SnAs2 in No. 205
functional: r²SCAN+rVV10
density: 6.23 g/cm³
energy above competing phases: 23 meV/atom
cohesive energy: 3.24 eV/atom
states at Fermi level: 0.28 per eV per atom

Ca5MnO6 in C2/m
functional: r2SCAN meta-GGA
density: 3.67 g/cm³
energy above competing phases: 26 meV/atom
cohesive energy: 5.53 eV/atom

Y27AsN26 in No. 225
functional: r²SCANh
density: 5.83 g/cm³
energy above competing phases: 54 meV/atom

SbPO4 in No. 11
functional: rev-vdW-DF2
density: 4.38 g/cm³
energy above competing phases: -70 meV/atom
experimental value: density 4.45 g/cm³ (X-ray density)

Sc4CuAg2 in I4/mmm
functional: r2SCAN meta-GGA
density: 5.51 g/cm³
energy above competing phases: 22 meV/atom
cohesive energy: 3.90 eV/atom
states at Fermi level: 0.70 per eV per atom

Zr2PTe in No. 160
functional: r2SCAN meta-GGA
density: 6.57 g/cm³
energy above competing phases: 76 meV/atom
cohesive energy: 5.56 eV/atom
states at Fermi level: 0.52 per eV per atom

Sr16Cu7NiO28 in No. 1
functional: r²SCAN+U
density: 5.42 g/cm³

Dy3GaO6 in No. 36
functional: r2SCAN meta-GGA
density: 8.23 g/cm³
energy above competing phases: -3 meV/atom

KNd2NbO6 in No. 12
functional: r²SCAN+rVV10
density: 5.73 g/cm³
energy above competing phases: -28 meV/atom

V4Fe5Zn in No. 123
functional: r2SCAN meta-GGA
density: 7.25 g/cm³
energy above competing phases: 89 meV/atom
cohesive energy: 4.38 eV/atom
states at Fermi level: 0.84 per eV per atom

HfTiCN in R3m
functional: r2SCAN meta-GGA
density: 9.55 g/cm³
energy above competing phases: 52 meV/atom
cohesive energy: 7.37 eV/atom
states at Fermi level: 0.30 per eV per atom

MgTi3N4 in No. 221
functional: r²SCAN+rVV10
density: 4.93 g/cm³
energy above competing phases: 6 meV/atom
cohesive energy: 6.31 eV/atom
states at Fermi level: 0.24 per eV per atom

CaSc4Rh5 in No. 123
functional: r2SCAN meta-GGA
density: 7.12 g/cm³
energy above competing phases: -2 meV/atom
cohesive energy: 5.48 eV/atom
states at Fermi level: 0.28 per eV per atom

Nd2AlGe6 in No. 12
functional: r2SCAN meta-GGA
density: 6.54 g/cm³
energy above competing phases: 21 meV/atom
states at Fermi level: 0.24 per eV per atom

Pb15Zr16MoO48 in No. 1
functional: r2SCAN meta-GGA
density: 7.84 g/cm³
energy above competing phases: 89 meV/atom
cohesive energy: 6.12 eV/atom

Sc4Pt3Ga in No. 166
functional: r2SCAN meta-GGA
density: 9.62 g/cm³
energy above competing phases: 28 meV/atom
cohesive energy: 5.65 eV/atom
states at Fermi level: 0.52 per eV per atom

Ba8GaRh7F40 in P-1
functional: r2SCAN meta-GGA
density: 5.53 g/cm³
energy above competing phases: 68 meV/atom
cohesive energy: 4.57 eV/atom

Ge3As2Te6 in No. 166
functional: vdW-DF-cx
density: 6.41 g/cm³
energy above competing phases: 6 meV/atom
experimental value: density 6.29 g/cm³ (trigonal, X-ray density)

ScF3 in Pm-3m, no spin
functional: r²SCAN+rVV10
density: 2.60 g/cm³
cohesive energy: 5.99 eV/atom
experimental value: ScF3 (Pm-3m): density 2.5 g/cm³, cohesive energy 5.86 eV per atom (heats of formation)

BiCuPdS3 in P212121
functional: r²SCAN+rVV10
density: 6.58 g/cm³
energy above competing phases: -38 meV/atom
cohesive energy: 3.83 eV/atom

SrPt2As2 in No. 14
functional: r2SCAN meta-GGA
density: 10.42 g/cm³
energy above competing phases: 63 meV/atom
cohesive energy: 4.63 eV/atom
states at Fermi level: 0.56 per eV per atom

ScNi3 in No. 221
functional: r2SCAN meta-GGA
density: 7.41 g/cm³
energy above competing phases: 38 meV/atom
cohesive energy: 4.86 eV/atom
states at Fermi level: 0.72 per eV per atom

In2Ga4O9 in P-3c1
functional: r2SCAN meta-GGA
density: 6.80 g/cm³
energy above competing phases: 51 meV/atom
cohesive energy: 4.74 eV/atom

Li4Cu3Mn5O16 in No. 12
functional: r2SCAN meta-GGA
density: 4.57 g/cm³
cohesive energy: 4.64 eV/atom
states at Fermi level: 0.171 per eV per atom

GdSb2O4I in No. 123
functional: r2SCAN meta-GGA
density: 6.96 g/cm³
energy above competing phases: 26 meV/atom
cohesive energy: 4.73 eV/atom

LaZnGa3 in No. 119
functional: r2SCAN meta-GGA
density: 6.93 g/cm³
cohesive energy: 3.37 eV/atom
states at Fermi level: 0.21 per eV per atom

La18Ni12O41 in No. 8
functional: r²SCAN+U
density: 6.98 g/cm³
energy above competing phases: 17 meV/atom

Rb2TiTe2Se in C2/c
functional: r²SCAN+rVV10
density: 4.16 g/cm³
cohesive energy: 3.58 eV/atom

Cu2In2TeS3 in C2
functional: r2SCAN meta-GGA
density: 5.19 g/cm³
energy above competing phases: 29 meV/atom
cohesive energy: 3.50 eV/atom

AlB2-type HfB2
functional: r2SCAN meta-GGA
density: 11.21 g/cm³
energy above competing phases: -271 meV/atom
cohesive energy: 7.32 eV/atom
states at Fermi level: 0.09 per eV per atom
experimental value: density 11.2 g/cm³ (ceramic, bulk density), cohesive energy 7.24 eV per atom (hexagonal, atomization energy from thermochemical data at 298 K)

LaCoSi in No. 129
functional: rev-vdW-DF2
density: 6.43 g/cm³
energy above competing phases: -59 meV/atom
states at Fermi level: 0.46 per eV per atom

BaZn5 in No. 63
functional: r²SCAN+rVV10
density: 6.66 g/cm³
energy above competing phases: -43 meV/atom
cohesive energy: 2.03 eV/atom
states at Fermi level: 0.35 per eV per atom